Calculated properties

- amorphous InGaZnO4, O atom (bonded to 2 Ga and 2 Zn; 3.49 Å from the defect) at an O vacancy (charge +2; the missing O was bonded to 1 Ga and 2 Zn; nearest metals Zn at 2.6 Å, Zn at 2.8 Å, Zn at 2.9 Å, Ga at 2.9 Å and Ga at 3.5 Å): HSE06 on r2SCAN geometries (remark: such values missed their lab check; a learned potential made the glass) electric quadrupole coupling constant C_Q of the O-17 nucleus 3.43 MHz